First-principles data

Within HISS + transition-state theory with a kT/h prefactor, a Si dangling bond (backed by two O and one Si) near the interface of SiO2 on Si(111) (1.4 Å into the amorphous SiO2 from interface 1, total charge 0, reaction: Si• + NH3 → Si-NH2 + H) (remark: one path at one site in one model; the released atom ends up bonded, not free; an end point may not be fully relaxed; more than one step, with one saddle converged; not checked against measurements) is found to have a log₁₀ of the forward reaction rate (s⁻¹) including zero-point energy at 125 °C of 10.8 and a log₁₀ of the forward reaction rate (s⁻¹) including zero-point energy at 400 °C of 11.9.

a Si dangling bond (backed by three O) near the interface of SiO2 on Si0.75Ge0.25(001) strained to Si (3.6 Å into the amorphous SiO2 from interface 2, total charge 0, reaction: Si-H + HCl → Si-Cl + H2) was studied in HSE06 + transition-state theory with a kT/h prefactor (remark: one path at one site in one model; not checked against measurements), where its log₁₀ of the forward reaction rate (s⁻¹) including zero-point energy at 125 °C equals -7.1, its log₁₀ of the forward reaction rate (s⁻¹) including zero-point energy at 400 °C equals 1.3, its log10(k_rev/s⁻¹) with zero-point energy correction at 125 °C equals -13.0 and its log10(k_rev/s⁻¹) with zero-point energy correction at 400 °C equals -2.2.

a regular N atom near the interface of nitrided SiO2 on the polar faces of 4H-SiC (1.1 Å into the amorphous SiO2 from interface 1, the Si face, (0001), of 4H-SiC against nitrided SiO2, total charge +1, reaction: H in a bond of the channel → H on the interface's N) was studied in r²SCAN + transition-state theory with a kT/h prefactor (remark: one path at one site in one model; not checked against measurements), where its log₁₀ of the forward reaction rate (s⁻¹) including zero-point energy at 125 °C equals 8.4 and its log₁₀ of the forward reaction rate (s⁻¹) including zero-point energy at 400 °C equals 10.5.

Within RPBE + transition-state theory with a kT/h prefactor, the •Si≡Si3 defect near the HfSiO4/Si(001) interface (0.6 Å into the Si from interface 1, the upper (001) face of Si against HfSiO4, total charge 0, reaction: Si-H → bare Si + H in a nearby bond) (remark: one path at one site in one model; the same calculation in HSE06 missed its lab check) is found to have a log₁₀ of the forward reaction rate (s⁻¹) including zero-point energy at 125 °C of -15.0, a log₁₀ of the forward reaction rate (s⁻¹) including zero-point energy at 400 °C of -3.4, a log10(k_rev/s⁻¹) with zero-point energy correction at 125 °C of 3.4 and a log10(k_rev/s⁻¹) with zero-point energy correction at 400 °C of 7.5.

regular Zn–O bond near the interface between amorphous InGaZnO4 and amorphous SiO2 on top of it (0.6 Å into the amorphous SiO2 from interface 1, total charge 0, reaction: Zn-O + H2O → Zn-OH + H-O) was studied in r²SCAN+rVV10 + transition-state theory with a kT/h prefactor (remark: one path at one site in one model; the bonds that change differ from those named; not checked against measurements), where its log₁₀ of the forward reaction rate (s⁻¹) including zero-point energy at 125 °C equals -10.7, its log₁₀ of the forward reaction rate (s⁻¹) including zero-point energy at 400 °C equals -0.8, its log10(k_rev/s⁻¹) with zero-point energy correction at 125 °C equals 10.2 and its log10(k_rev/s⁻¹) with zero-point energy correction at 400 °C equals 11.5.